Calculated properties

[PET-MAD corrected by r²SCAN, by heating in classical dynamics] NeSi₃O₆ [R3̄m, rhombohedral], temperature: 1200: temperature of the first symmetry change of the time-averaged structure in molecular dynamics with a DFT-corrected potential = 188 K
[PET-MAD corrected by r²SCAN, by heating in classical dynamics] barium yttrium oxide (Ba₃Y₄O₉) [R32, rhombohedral], temperature: 1200: temperature of the first symmetry change of the time-averaged structure in molecular dynamics with a DFT-corrected potential = 188 K
[PET-MAD corrected by r²SCAN, by heating in classical dynamics] thallium vanadium tungsten oxide (TlVWO₆) [Ima2, orthorhombic], temperature: 1200: temperature of the first symmetry change of the time-averaged structure in molecular dynamics with a DFT-corrected potential = 262 K